{"formula": "intermetallic AuAg5", "sg": "P4/mmm", "xc": "SCAN+rVV10", "density of electronic states g(E) within roughly 0.2 eV on either side of the Fermi level [states/eV per atom]": 0.245}
{"formula": "intermetallic Ga2Al", "sg": "P4/mmm", "xc": "PBEsol+SOC", "density of electronic states g(E) within roughly 0.2 eV on either side of the Fermi level [states/eV per atom]": 0.421, "⟨vF⟩ [10⁵ m/s]": 10.93}
{"formula": "intermetallic ScPtAl", "sg": "Pnma", "case": "neutral native aluminum interstitial, 24-atom cell", "xc": "HSE06 hybrid DFT", "density of electronic states g(E) within roughly 0.4 eV on either side of the Fermi level [states/eV per atom]": 0.385}
{"formula": "CaRhAsF", "sg": "P4/nmm", "case": "(101) facet, 10.8 Å film", "xc": "r2SCAN meta-GGA", "mean nearest-neighbour distance [angstrom]": 2.356, "slab thickness d between the centres of the outermost atoms [angstrom]": 10.35, "shortest interatomic contact [angstrom]": 2.312}
{"formula": "HgAsP", "case": "(11-20) film, about 9 Å thick (on the ordered crystal's own axes)", "xc": "GGA-PBEsol", "IP [eV]": 4.65}
{"formula": "intermetallic Ca2MgPt4Sn3", "sg": "P-4m2", "case": "neutral native tin interstitial, 30-atom cell", "xc": "GGA-PBEsol", "density of electronic states g(E) within roughly 0.4 eV on either side of the Fermi level [states/eV per atom]": 0.440}
{"formula": "intermetallic Co2NiAl5", "sg": "I4mm", "case": "(100) facet, 5.9 Å film", "xc": "r2SCAN+rVV10", "surface energy σ [J m-2]": 1.78}
{"formula": "MgPb4Se5 (magnesium lead selenide)", "sg": "C2/m", "case": "(110) facet, 12.0 Å film", "xc": "MACE-MPA-0 (machine-learned potential)", "surface energy σ [J m-2]": 0.28}
{"formula": "intermetallic Ti5Co6Zn", "sg": "Immm", "case": "(001) facet, 12.4 Å film", "xc": "GGA-PBEsol", "surface energy σ [J m-2]": 2.25}
{"formula": "intermetallic Sc3Rh", "sg": "Pnma", "case": "(010) facet, 8.4 Å film", "xc": "r2SCAN+SOC", "electron work function [eV]": 2.99}
{"formula": "MgYSc", "sg": "P4/nmm", "case": "(001) surface, 13.8 Å film", "xc": "v2-sregTM", "density of electronic states g(E) within roughly 0.2 eV on either side of the Fermi level [states/eV per atom]": 2.077}
{"formula": "Nb10C7", "sg": "C2/m", "case": "(110) surface, 9.7 Å film", "xc": "HSE06 hybrid DFT", "electron work function [eV]": 3.80}